crystal; system; functional; remark; ICOHP_avg,before of retained Rh–Rh back bonds for surface Rh that ends up bonded to 1 added F [eV]; final-state average ICOHP of the unbroken back bonds to Rh of surface Rh atoms having 1 added F neighbours [eV]
F-covered Rh(111) at a coverage of 16.1 F atoms/nm², starting from the clean surface; surface area of 0.75 nm² per cell; r2SCAN+rVV10; "a rebuilt layer, which a real surface needn't reach; from a provisional projection; r2SCAN+rVV10's magnetism here may be an artefact"; -1.27; -1.26